First-principles data

| formula | space group | theory | density of states within about 0.2 eV of the Fermi level [states/eV per atom] |
|---|---|---|---|
| Sc3GeS2 | #164 | r2SCAN+SOC | 0.350 |